Computed values

CaCr$_3$(P$_2$O$_7$)$_2$ [P2$_1$/c] by Boltzmann equation in r2SCAN+U -> mean fractional linewidth ⟨Γ/ω⟩ at T = 600 K from the r2SCAN+U phonon Boltzmann equation 17.44 %